DFT results

Within HISS, a Lu substitutional on Hf in baddeleyite-type HfO2 (spin magnetic moments of 1 and 0 μB in charge states 0 and -1, respectively) (remark: the same atoms are lower as another defect; from an extrapolated curve; such values missed their lab check) is found to have a relaxation energy (charge 0, from the geometry of charge -1) of 1.30 eV and a Huang Rhys factor (charge 0, from the geometry of charge -1) of 40. A substitutional Co atom in diamond-cubic Ge (spin magnetic moments of 2 and 3 μB in charge states -1 and -2, respectively) was studied in HISS (remark: this level is far from its measurements; such values missed their lab check), where its relaxation energy (charge -1, from the geometry of charge -2) equals 0.05 eV, its Huang Rhys factor (charge -1, from the geometry of charge -2) equals 3.6, its effective phonon energy (charge -1, along the -1/-2 configuration coordinate) equals 13 meV, its relaxation energy (charge -2, from the geometry of charge -1) equals 0.07 eV, its Huang Rhys factor (charge -2, from the geometry of charge -1) equals 4.5 and its effective phonon energy (charge -2, along the -1/-2 configuration coordinate) equals 15 meV. Within r²SCAN, antisite As on the Ga sublattice in zinc-blende GaAs (spin magnetic moments of 1 and 0 μB in charge states +1 and 0, respectively) (remark: this level is far from its measurements; such values missed their lab check) is found to have a relaxation energy (charge +1, from the geometry of charge 0) of 0.11 eV, a Huang Rhys factor (charge +1, from the geometry of charge 0) of 5.5, an effective phonon energy (charge +1, along the +1/0 configuration coordinate) of 18 meV, a relaxation energy (charge 0, from the geometry of charge +1) of 0.11 eV, a Huang Rhys factor (charge 0, from the geometry of charge +1) of 5.5 and an effective phonon energy (charge 0, along the +1/0 configuration coordinate) of 18 meV. Within r²SCAN, an interstitial O atom in beta-Si3N4 (spin magnetic moments of 1 and 0 μB in charge states -1 and -2, respectively) (remark: one charge is never the lowest (negative U); from an extrapolated curve; such values missed their lab check) is found to have a relaxation energy (charge -1, from the geometry of charge -2) of 2.22 eV. Mo on In's site in bixbyite In2O3 (Ia-3) (on the In site with 6 O neighbours at a mean 2.19 Å, net spin 0 μB at charge +3 and 1 μB at charge +2) was studied in HISS (remark: such values missed their lab check), where its relaxation energy (charge +3, from the geometry of charge +2) equals 1.00 eV, its Huang Rhys factor (charge +3, from the geometry of charge +2) equals 21, its effective phonon energy (charge +3, along the +3/+2 configuration coordinate) equals 43 meV, its relaxation energy (charge +2, from the geometry of charge +3) equals 1.04 eV, its Huang Rhys factor (charge +2, from the geometry of charge +3) equals 23 and its effective phonon energy (charge +2, along the +3/+2 configuration coordinate) equals 42 meV. Within DD-r2SCAN, a W substitutional on Ga in zinc-blende GaP (spin magnetic moments of 2 and 1 μB in charge states +1 and 0, respectively) (remark: such values missed their lab check) is found to have a relaxation energy (charge +1, from the geometry of charge 0) of 0.09 eV, a Huang Rhys factor (charge +1, from the geometry of charge 0) of 3.3, an effective phonon energy (charge +1, along the +1/0 configuration coordinate) of 23 meV, a relaxation energy (charge 0, from the geometry of charge +1) of 0.09 eV, a Huang Rhys factor (charge 0, from the geometry of charge +1) of 3.3 and an effective phonon energy (charge 0, along the +1/0 configuration coordinate) of 23 meV. Within HISS, an interstitial N atom in low quartz (SiO2) (spin-polarized, total moment 1 μB at charge state -2 and 0 μB at charge state -3, not the lowest-energy structure but a metastable one at charge state -3) (remark: one charge is never the lowest (negative U); an unsure charge correction; such values missed their lab check) is found to have a relaxation energy (charge -2, from the geometry of charge -3) of 2.27 eV and a relaxation energy (charge -3, from the geometry of charge -2) of 2.23 eV. Within HSE06, Te on O's site in beta-Ga2O3 (C2/m) (on the O site with 4 Ga neighbours at a mean 2.01 Å, net spin 0 μB at charge +6 and 1 μB at charge +5, in a metastable form at charge +5) (remark: it has rearranged away from the named sites; the same atoms are lower as another defect; one charge is never the lowest (negative U); an unsure charge correction; from an extrapolated curve; such values missed their lab check) is found to have a relaxation energy (charge +5, from the geometry of charge +6) of 1.74 eV. A substitutional Al atom neighboring a substitutional Au atom in c-Si (spin magnetic moments of 1 and 2 μB in charge states +1 and 0, respectively) was studied in HSE06 (remark: the spin is unsure; such values missed their lab check), where its relaxation energy (charge +1, from the geometry of charge 0) equals 0.06 eV, its Huang Rhys factor (charge +1, from the geometry of charge 0) equals 4.4, its effective phonon energy (charge +1, along the +1/0 configuration coordinate) equals 15 meV, its relaxation energy (charge 0, from the geometry of charge +1) equals 0.08 eV, its Huang Rhys factor (charge 0, from the geometry of charge +1) equals 5.4 and its effective phonon energy (charge 0, along the +1/0 configuration coordinate) equals 15 meV. A P substitutional on Al in α-Al2O3 (R-3c) (spin magnetic moments of 0 and 1 μB in charge states +2 and +1, respectively) was studied in HISS (remark: one charge is never the lowest (negative U); from an extrapolated curve; such values missed their lab check), where its relaxation energy (charge +1, from the geometry of charge +2) equals 3.39 eV and its Huang Rhys factor (charge +1, from the geometry of charge +2) equals 73. Within DD-r2SCAN, a Ru substitutional on Al in wurtzite AlN (P6_3mc) (spin magnetic moments of 1 and 0 μB in charge states +2 and +1, respectively) (remark: such values missed their lab check) is found to have a relaxation energy (charge +2, from the geometry of charge +1) of 0.62 eV, a Huang Rhys factor (charge +2, from the geometry of charge +1) of 8.2, an effective phonon energy (charge +2, along the +2/+1 configuration coordinate) of 66 meV, a relaxation energy (charge +1, from the geometry of charge +2) of 0.65 eV, a Huang Rhys factor (charge +1, from the geometry of charge +2) of 8.5 and an effective phonon energy (charge +1, along the +2/+1 configuration coordinate) of 67 meV. Within r²SCAN, a Cl substitutional on C in 4H-SiC (h configuration on the C sublattice, M(q = +3) = 0 μ_B, M(q = +2) = 1 μ_B, with the q = +3 state metastable) (remark: such values missed their lab check) is found to have a relaxation energy (charge +3, from the geometry of charge +2) of 0.61 eV, a Huang Rhys factor (charge +3, from the geometry of charge +2) of 11, an effective phonon energy (charge +3, along the +3/+2 configuration coordinate) of 50 meV, a relaxation energy (charge +2, from the geometry of charge +3) of 0.35 eV, a Huang Rhys factor (charge +2, from the geometry of charge +3) of 6.4 and an effective phonon energy (charge +2, along the +3/+2 configuration coordinate) of 45 meV.